Calculated properties

With r2SCAN-D4/SMD//B3LYP-D4, we obtain for the Si(SiH$_3$)$_2$F-H cluster (silicon model) with its Si-H bond oxidized by H$_2$O$_2$ and F⁻ in aqueous solution (3 further explicit waters, etchant at 1 mol/L, its parts already together, multistep oxidation) (remark: this method missed its lab check; no saddle was found, so a constrained structure stands in for it) a free energy of TS1 (Si–O formation with H transfer) relative to the isolated reactants at 25 °C of 31.3 kJ mol⁻¹. With LC-ωPBE-D3(BJ)/SMD//B3LYP-D4, we obtain for the aqueous-phase reaction of HF$_2$⁻ with GeH$_2$(GeH$_3$)-GeH$_3$ (Ge cluster model) that breaks the Ge-Ge bond (4 further explicit waters, etchant at 1 mol/L, direct path with no adduct) (remark: this method missed its lab check; no saddle was found, so a constrained structure stands in for it) a relative Gibbs free energy of TS1 (Ge-F bond making, Ge-Ge bond breaking, 25 °C, separated reactants = 0) of 161.3 kJ mol⁻¹. Calculations on germanium-silicon bond oxidation by an aqueous etchant of H$_2$O$_2$ plus HCl in the Ge(OH)$_3$-SiH$_3$ cluster used to model SiGe (3 further explicit waters, etchant at 1 mol/L, its parts already together, multistep oxidation) with ωB97M-V/C-PCM//B3LYP-D4 (remark: this method missed its lab check; no saddle was found, so a constrained structure stands in for it) yield a Gibbs energy of the first transition state relative to the separated reactants (Si-O forms, Ge-Si breaks and H transfer, 25 °C) of 27.2 kJ/mol and a ΔG(separated reactants → Si-O cleavage TS3) at 25 °C of -14.7 kJ mol⁻¹. With r2SCAN-D4/SMD//B3LYP-D4, we obtain for the oxidation of the Si-Sn bond in the SiGeSn cluster model SiH$_3$-SnH$_3$ by aqueous peracetic acid (3 further explicit waters, etchant at 1 mol/L, multistep oxidation) (remark: this method missed its lab check; no saddle was found, so a constrained structure stands in for it) a ΔG‡(TS1) vs. separated reactants (Si–O formation, 25 °C) of 82.0 kJ mol⁻¹.